DFT results

monoclinic Bi1 F8 Mg1 Sb1 (space group Cm, no. 8) by r2SCAN+D3(BJ) -> average distance between Sb and its 4 nearest neighbours 2.103 Å, average distance between Bi and its 4 nearest neighbours 2.207 Å
monoclinic ordered In0.25Ga0.25Al0.5Sb (space group Cm, no. 8) by hybrid DFT (HSE06) -> average distance between Sb and its 4 nearest neighbours 2.710 Å
orthorhombic Ga2 In1 P1 Sb2 (space group Cmc21, no. 36) by DFT (r2SCAN) -> average distance between Sb and its 4 nearest neighbours 2.702 Å
In2GaAlSb3As (space group P1) by hybrid DFT (HSE06) -> average distance between Sb and its 4 nearest neighbours 2.741 Å